formula  space group  theory  V/N [Å^3/atom]
Zr3TiBi2P2  P3m1  GGA-PBEsol  20.5
monoclinic KNaYScS$_{4}$  P2/m  r²SCAN+D3(BJ)  22.9